Q: What does r2SCAN meta-GGA give for Pd2InO4 (I4_1/a, No. 88)?
A: The bulk modulus is 165 GPa.

Q: What does r2SCAN meta-GGA give for CaZrN2 (R-3m, No. 166)?
A: The lattice thermal conductivity along a at 300 K by the Boltzmann equation in r2SCAN is 14.72 W/(m K), the lattice thermal conductivity along b at 300 K by the Boltzmann equation in r2SCAN is 14.72 W/(m K), the lattice thermal conductivity along c at 300 K by the Boltzmann equation in r2SCAN is 8.64 W/(m K), the free path beyond which half of the heat is carried at 300 K by the Boltzmann equation in r2SCAN is 20.5 nm, the mean lattice thermal conductivity with one isotope of each element at 300 K by the Boltzmann equation in r2SCAN is 13.01 W/(m K) and the share of the heat-carrying phonons' scattering that is by four-phonon collisions at 300 K by the Boltzmann equation in r2SCAN is 8.3 %.